First-principles data

compound  space group  theory  remark  result  expt.
CuV  P2_1/m, #11  r²SCAN  -  imaginary part of the interband dielectric function averaged over 800–2500 nm 39.4; average C_abs/V of a small sphere in water (λ = 700–1350 nm) 4.03 μm² per μm³; average C_abs/V of a small sphere in water (λ = 400–700 nm) 12.5 μm² per μm³  -
Sr5Si7  P-62m, #189  r2SCAN+rVV10  -  incompressibility 55 GPa  -
(11-20) AlCo3Fe2 surface  P-3m1, #164  r²SCAN  -  electron work function 4.86 eV  -
CuBr2  C2/m, #12  r2SCAN+rVV10  -  ρ 4.93 g/cm³; decomposition energy (negative if stable) -87 meV per atom; E_coh 2.79 eV/atom  density = 4.77 g/cm³ (monoclinic), cohesive energy = 2.27 eV per atom (heats of formation)
Ba2Cu2ZrS5  C2/m  HSE  -  calculated direct band gap 1.30 eV; ρ 4.83 g/cm³; decomposition energy (negative if stable) -35 meV per atom  -
GaZnAsS  R3m, #160  Boltzmann equation in r2SCAN+rVV10  -  lattice thermal conductivity anisotropy ratio κ_max/κ_min at 300 K (BTE, r2SCAN) 1.05; κ_lat along the lowest-conductivity axis (T = 300 K, BTE, r²SCAN) 21.67 W/(m K); mean fractional phonon linewidth ⟨Γ/ω⟩ at T = 300 K from vdW-corrected r²SCAN 1.4 %; isotropic average of the lattice thermal conductivity tensor at 300 K (Boltzmann transport, r2SCAN meta-GGA) 22.41 W/(m K)  -
hexagonal Bi2Ge2Te5  P-3m1  rev-vdW-DF2  -  net magnetic moment μ 0.00 μ_B/atom  -
AlTi2Ge3  Pmmn, #59  r²SCAN  -  rigidity modulus 87 GPa; Young's modulus of elasticity 210 GPa  -
Ca2RhZn6  R-3m  r²SCAN  -  formation energy -0.34 eV/atom  -
BeGaAlTe4  I-4  DD-RSH-CAM with spin-orbit coupling  -  calculated DD-RSH-CAM direct–fundamental gap difference E_g,dir − E_g 0.62 eV  -
Ag2S3  Fdd2, #43  HSEsol  -  ε_∞ 5.74; lowest optical phonon frequency at Γ 12 1/cm; max. Gamma-point phonon frequency (incl. LO/TO splitting) 489 1/cm  -
NiAs-type BaO  P6_3/mmc, #194  r2SCAN, Reuss's bound at 300 K  -  B_R (300 K, r2SCAN) 69.9 GPa  BaO (Fm-3m): bulk modulus = 74.06 GPa (298 K, isothermal)
AlCuTe2  I-42d, #122  r2SCANh  -  formation energy -0.49 eV/atom  -
inverse spinel In2MgO4  Imma, #74  r2SCAN+rVV10  without LO-TO splitting  ω_max(Γ) 673 1/cm  -
CdHf2  I4/mmm, #139  r²SCAN  -  net magnetic moment μ 0.00 μ_B/atom  -
(10-14) MnMgLa2O6 surface  R-3, #148  r²SCAN  -  IP 6.04 eV  -
HgZn2Se3  Cc  r²SCAN  -  calculated Kane energy E_P of the lowest direct interband transition 6.97 eV  -
SbAsSe3  P21/c  HSE  -  calculated electronic band gap 1.76 eV  -
AlHg2AgTe4  I-42m, #121  r²SCAN  -  ρ 6.57 g/cm³; decomposition energy (negative if stable) 3 meV per atom; E_coh 2.37 eV/atom  -
AgAlGeO4  R3c  r2SCAN, of the electrons alone, at long wavelengths  -  birefringence magnitude 0.049; RI 1.547  -
ZrPt8  I4/mmm  the Boltzmann equation for a metal (on r2SCAN's electron-phonon coupling, with PBEsol's spin-orbit correction)  -  electron mean free path at 300 K 6.0 nm; phonon-limited electrical resistivity at 300 K 18.63 micro-ohm cm; 300 K resistivity of 8-nm-wide square nanowires from r2SCAN, corrected for spin-orbit interaction where applicable 25.7 micro-ohm cm; Drude momentum relaxation time of electrons at 300 K in r2SCAN, with any spin-orbit coupling correction included 12.2 fs; resistivity anisotropy ρ_max/ρ_min (r2SCAN, with any spin-orbit correction) 1.21; lowest principal value of ρ_e-ph at 300 K from r2SCAN with any correction for spin-orbit interaction 16.46 micro-ohm cm  -
Zr2MnO6  C2/m, #12  r2SCAN+U  -  mean free path at which the normalized cumulative κ_ph reaches 0.5 at 300 K in r²SCAN+U BTE calculations 46.0 nm; r2SCAN+U BTE 4ph share of heat-carrying phonon scattering at T = 300 K 2.8 %  -
Al2LaSi2  P-3m1, #164  r2SCAN, with independent particles  -  film k at 193 nm 2.43; film RI at 193 nm 0.89; absorber thickness for OD = 3 at λ = 193 nm 47 nm  -
Cd3BeSe4  P-43m  r²SCAN  -  ρ 5.40 g/cm³; decomposition energy (negative if stable) 41 meV per atom; E_coh 2.91 eV/atom  -
V5SiB2  I4/mcm, #140  GGA-PBEsol  -  formation energy -0.74 eV/atom  -
LaRhSn  P-62m  r²SCAN  -  rigidity modulus 33 GPa; Young's modulus of elasticity 90 GPa  -
Ag2B2SeS3  C2, #5  r²SCAN  -  net magnetic moment μ 0.00 μ_B/atom  -
ordered In0.75Ga1.25O3  Ia-3d, #230  r²SCAN  -  calculated electronic band gap 2.40 eV  -
Ni3BiLi2O8  P4_332, #212  r2SCAN+U  -  ρ 5.95 g/cm³; decomposition energy (negative if stable) 31 meV per atom  -
Ca3Pt4Al7  C2/m  r²SCAN  -  mean atomic volume 18.4 Å³ per atom  -
CuErO2  R-3m, #166  HSE  -  mean atomic volume 14.9 Å³ per atom  -
MgSiAsP  Cc, #9  r²SCAN  -  incompressibility 72 GPa  -